Calculated properties

Formula  System  Method  Remark  Result
(0001)-oriented β-Si$_3$N$_4$ with 6.0 NH$_2$ and 6.0 NH surface species per nm²  band of the C-C stretch of CH bonded to two C and Hf (mixed with the bend of CH bonded to two C and Hf; the highest in wavenumber of 3 such; one mode per cell) at the reacting site after the step N-H* + Hf(MeCp)2Me(OMe) → N-Hf(MeCp)2(OMe)* + CH4, computational cell 1.5 nm² in area  rev-vdW-DF2  the product may have lower forms  average bond length for the stretching mode 1.420 Å
otherwise H-covered Si(110)  band of the Si-H stretch of SiH bonded to three Si (2 modes per cell) at the reacting site before the step SiH2Cl2(g) → SiH2Cl* + Cl* (at two bonded surface atoms (bare Si and bare Si)), 1.3 nm² cell  DFT-PBEsol  -  average bond length for the stretching mode 1.509 Å
amorphous SiO2 with 4.1 OH per nm²  band of the O-H stretch of OH bonded to Si (2 modes per cell) at the reacting site after the step O-H* + O-HfCl3* → (O)2HfCl2* + HCl (earlier: HfCl4 binds at O-H and loses Cl as HCl), 1.5 nm² cell  r2SCAN+rVV10  one small patch, and a learned potential made the glass; the product may have lower forms  average bond length for the stretching mode 0.961 Å; Cartesian interatomic force constant along the bond 50.4 eV/Å²
α-Al$_2$O$_3$(0001) (hydroxylated, bridging OH: 15.3 nm⁻²)  band of the antisymmetric Si-C stretch of CH3 bonded to Si (mixed with the rock of CH3 bonded to Si; 2 modes per cell) at the reacting site after the step O-H* + SiMe3Cl → O-SiMe3* + HCl, computational cell 1.4 nm² in area  DFT-PBEsol  the product may have lower forms  average bond length for the stretching mode 1.884 Å
Ge(100)-(2×1), with one OH and one H on each dimer, and every OH on the same side of the row  band of the O-H stretch of OH bonded to Ge (4 modes per cell), 1.3 nm² cell  rev-vdW-DF2  -  average bond length for the stretching mode 0.976 Å
Ru(0001), with a quarter layer of O in hcp hollows (2×2)  band of the symmetric Ru-O stretch of O bonded to three Ru (mixed with the motion of the slab's own bonds; 4 modes per cell), computational cell 1.0 nm² in area  rev-vdW-DF2  -  average bond length for the stretching mode 2.010 Å
fluorinated monoclinic HfO2(-111), with 18.3 F per nm²  band of the Hf-F stretch of F bonded to Hf (6 modes per cell), computational cell 1.3 nm² in area  rev-vdW-DF2  -  average bond length for the stretching mode 1.900 Å